DFT results

With rev-vdW-DF2//r2SCAN+rVV10, we obtain for the reaction [C2F3O2]* + HfCp(NMe2)3 → NMe2* + [C2F3O2]Hf(C5H5)(NMe2)2* (HfCp(NMe2)3 = (cyclopentadienyl)tris(dimethylamido)hafnium) at a full inhibitor layer of CF3COOH (bound by CF3COOH → C2O2F3* + ½ H2; 6.3 per nm²), less one molecule per cell, on clean Ru(0001) surface (1.57 nm² cell) (remark: not checked against measurements; from a constrained structure, not a true saddle) a transition-state energy relative to the separated reactants of 4.37 eV.
With r2SCAN+rVV10, we obtain for the reaction O-[C4H12NSi]* + WF6 → O-WF5* + [C4H12NSi]F at a full inhibitor layer of bis(dimethylamino)dimethylsilane (bound by SiMe2(NMe2)2 + H* → SiC4H12N* + C2H7N; 1.8 per nm²), less one molecule per cell, on a-Al2O3 (7.2 OH/nm²) (1.11 nm² cell) (remark: not checked against measurements; an unconfirmed saddle; one patch of a glass that a learned potential made; other bonds change too; the slab has a lower form) a transition-state energy relative to the separated reactants of -0.40 eV and an activation barrier from the adsorbed state of 0.69 eV.